Computed values

Compound & System & Theory & Remark & Maxwellian electron-impact ionization rate coefficient at T$_{e}$ = 2 eV [m³/s] & Maxwellian electron-impact ionization rate coefficient at T$_{e}$ = 3 eV [m³/s] & Maxwellian electron-impact ionization rate coefficient at T$_{e}$ = 5 eV [m³/s] & Maxwellian electron-impact ionization rate coefficient at T$_{e}$ = 10 eV [m³/s] \\
\hline
gaseous ZnEt2(py) & name: diethyl(pyridine)zinc & binary-encounter-Bethe (BEB) theory on Hartree-Fock orbitals with an ωB97M-V threshold & not checked against measurements & 9.2e-16 & 6.2e-15 & 3.6e-14 & 1.8e-13 \\
gaseous SnMe3(CH2SiMe3) & name: trimethyl(trimethylsilylmethyl)tin & binary-encounter-Bethe (BEB) theory on Hartree-Fock orbitals with an ωB97M-V threshold & not checked against measurements & 6.1e-16 & 5.2e-15 & 3.5e-14 & 1.9e-13 \\
gaseous InCl(NH3) & name: amminechloroindium & binary-encounter-Bethe (BEB) theory on Hartree-Fock orbitals with an ωB97M-V threshold & not checked against measurements & 5.4e-16 & 3.6e-15 & 1.9e-14 & 8.6e-14 \\
gaseous B(SH)3 & name: tris(sulfanyl)borane & binary-encounter-Bethe (BEB) theory on Hartree-Fock orbitals with an ωB97M-V threshold & not checked against measurements & 4.4e-16 & 3.5e-15 & 2.1e-14 & 1e-13 \\
gaseous InF3(SMe2) & name: (dimethyl sulfide)trifluoroindium & binary-encounter-Bethe (BEB) theory on Hartree-Fock orbitals with an ωB97M-V threshold & not checked against measurements & 9.9e-17 & 1.1e-15 & 1e-14 & 7e-14 \\